monoclinic Pt₃Si(010) (3.9-Å-thick slab) was studied in r2SCAN+SOC, where its N(E) within ~0.2 eV of EF equals 0.622 states/eV per atom.